DFT results

a free-standing (110) film of 6 cation layers cut from rutile (P42/mnm) TiO2, 2×1 cell, bare, doped with 1 Hf for Ti per 38 Å² cell, dopants in the outermost cation layer by PBEsol on r2SCAN+rVV10 geometries (remark: the same calculation in r2SCAN+rVV10 missed its lab check) → segregation energy from the film's middle (negative if favorable) 0.100 eV per Hf